* Na2ReF6 [P42/mnm]: r2SCAN site moments (Re) 1.49 μB
* tetragonal MnFeRh6 [P4/mmm]: r2SCAN site moments (Mn) -3.75 μB, site moments (Fe) 3.34 μB
* orthorhombic TaMnNiPt [Pmmm]: r2SCAN site moments (Ta) -0.58 μB, site moments (Mn) 2.81 μB
* trigonal YCrMoO6 [P-31c]: r2SCAN+U site moments (Cr) 2.40 μB, site moments (Mo) 0.07 μB
* hexagonal RbPuTe2 [P6_3/mmc]: r2SCAN+rVV10 site moments (Pu) 4.97 μB, site moments (Te) -0.08 μB
* orthorhombic Co3Ir [Pmmn]: r2SCAN site moments (Ir) 0.84 μB
* BaAg2NpBr8 [P-1]: r2SCAN+U site moments (Np) 3.00 μB
* orthorhombic TiMnP [Pnma]: r2SCAN site moments (Ti) -0.27 μB, site moments (Mn) 2.33 μB
* triclinic C20H34N2NiO4P2S4 [P-1]: r2SCAN+rVV10 site moments (N) 0.03 μB, site moments (Ni) 1.48 μB
* monoclinic MnCoC [P2_1/c]: r2SCAN site moments (Mn) 2.52 μB, site moments (Co) 0.95 μB, site moments (C) -0.17 μB
* tetragonal UCm4O10 [I4/m]: r2SCAN site moments (U) 0.22 μB, site moments (Cm) 6.11 μB
* triclinic Ni4RhGa [P-1]: r2SCAN site moments (Rh) 0.31 μB